DFT results

a single Si adatom on Si(111), with one H on each top Si atom
functional: r²SCAN+rVV10
d$_{TS}$(ad–H), shortest, lowest-barrier hop: 2.20 Å
z$_{TS}$ − z$_{top}$(clean) for the lowest-barrier hop: 0.06 Å
adatom spin moment magnitude (Hirshfeld) at the lowest-barrier hopping saddle point: 0.00 Bohr magnetons